Computed values

adsorbate-free Pt (111) facet, surface Pt atom (bonded to 9 Pt, and to Si of the adsorbate; 0.2 Å above the adsorbate-free surface's top heavy atom) beside the adsorbed product of the step SiCl4 → SiCl3* + Cl*, coverage 0.94 per nm²
functional: PBEsol ΔSCF on r2SCAN+rVV10 geometries
remark: its lab check passed, but had no case like this; the program warned about the relaxation's electronic state; the product may have lower forms
Pt 4f7/2 core-level binding energy relative to E_F (calibrated against one experimental peak): 71.66 eV
Pt 4f7/2 binding energy shift relative to the substrate peak: 0.59 eV